{"compound": "Li₂GeS₃", "space_group": "Cc, monoclinic", "system": "+3.38% shear deformation between [001] and [010]", "method": "PBE", "remark": "doubtful", "electron effective mass [electron masses]": 0.63}